Simulation summary

amorphous InGaZnO4 generated with a cooling rate of 270 K/ps, In atom (with a share of the trapped electrons; neighbours O at 2.09, 2.22, 2.25 and 2.26 Å; nearest metal In at 2.68 Å; 2.05 Å from the defect) at an O vacancy (charge 0; the missing O was bonded to 3 In and 1 Ga; nearest metals In at 1.5 Å, In at 2.1 Å, In at 2.4 Å, Ga at 2.8 Å and In at 3.7 Å) by LAK on r²SCAN geometries (remark: such values missed their lab check, which had only other elements; a learned potential made the glass) -> quadrupole coupling C_Q of ¹¹⁵In -406 MHz, field-gradient asymmetry η 0.39
amorphous indium-zinc oxide (1:1 In:Zn), In atom (bonded to 6 O at 2.10 to 2.26 Å), pristine structure from quench run 4 by r²SCAN with semicore states (remark: such values missed their lab check, which had only other elements; a learned potential made the glass) -> quadrupole coupling C_Q of ¹¹⁵In 151 MHz
glassy In2O3, In atom (bonded to 5 O; to 6 O without the defect; 2.63 Å from the defect) at an O vacancy holding one H (charge +1; as H on metal; the missing O was bonded to 4 In; nearest metals In at 2.2 Å, In at 2.2 Å, In at 2.4 Å, In at 2.6 Å and In at 3.6 Å) by LAK on r²SCAN geometries (remark: such values missed their lab check, which had only other elements; a learned potential made the glass; includes a lasting rearrangement of the glass) -> quadrupole coupling C_Q of ¹¹⁵In 192 MHz
amorphous oxide with a metal composition of In:Ga:Zn = 4:1:1, In atom (bonded to 6 O at 2.12 to 2.61 Å), pristine structure from quench run 3 by r²SCAN with semicore states (remark: such values missed their lab check, which had only other elements; a learned potential made the glass; the sign means little, as η is near 1) -> quadrupole coupling C_Q of ¹¹⁵In 177 MHz
amorphous oxide with a metal composition of In:Ga:Zn = 3:1:2, In atom (bonded to 6 O; 3.38 Å from the defect) at interstitial H (charge -1; as a hydroxyl; nearest metals Zn at 2.3 Å, Zn at 2.5 Å, In at 2.8 Å, In at 2.8 Å and Zn at 2.9 Å) by HSE06 on r²SCAN geometries (remark: such values missed their lab check, which had only other elements; a learned potential made the glass; it may ionize in a larger cell; metals trap two of the electrons, and in HSE06 such forms are almost never as stable as charge +1) -> quadrupole coupling C_Q of ¹¹⁵In 244 MHz
amorphous indium-gallium oxide (2:1 In:Ga), In atom (bonded to 6 O at 2.13 to 2.44 Å), pristine structure from quench run 1 by r²SCAN (remark: such values missed their lab check, which had only other elements; a learned potential made the glass) -> quadrupole coupling C_Q of ¹¹⁵In 190 MHz, field-gradient asymmetry η 0.85
amorphous indium-zinc oxide (1:2 In:Zn), In atom (bonded to 5 O; 3.25 Å from the defect) at interstitial H (charge -1; as H on metal; nearest metals Zn at 1.6 Å, In at 2.0 Å, Zn at 2.3 Å, Zn at 2.8 Å and In at 3.3 Å) by r²SCAN (remark: such values missed their lab check, which had only other elements; a learned potential made the glass; usually not the lowest form at this charge) -> quadrupole coupling C_Q of ¹¹⁵In 172 MHz, field-gradient asymmetry η 0.58
amorphous oxide with a metal composition of In:Ga:Zn = 10:1:1, In atom (bonded to 5 O; 2.75 Å from the defect) at interstitial H (charge +1; as a hydroxyl; nearest metals In at 2.7 Å, In at 2.7 Å, In at 2.8 Å, In at 2.8 Å and In at 2.9 Å) by r²SCAN (remark: such values missed their lab check, which had only other elements; a learned potential made the glass) -> quadrupole coupling C_Q of ¹¹⁵In 161 MHz, field-gradient asymmetry η 0.56
amorphous In-Ga-Zn oxide (In:Ga:Zn = 2:1:1), In atom (bonded to 6 O; 3.86 Å from the defect) at an O vacancy holding two H (charge +2; as one H on metal and a hydroxyl; the missing O was bonded to 1 In, 1 Ga and 1 Zn; nearest metals Ga at 1.8 Å, Zn at 2.1 Å, In at 2.1 Å, Ga at 3.0 Å and Zn at 3.6 Å) by HSE06 on r²SCAN geometries (remark: such values missed their lab check, which had only other elements; a learned potential made the glass; includes a lasting rearrangement of the glass) -> quadrupole coupling C_Q of ¹¹⁵In 235 MHz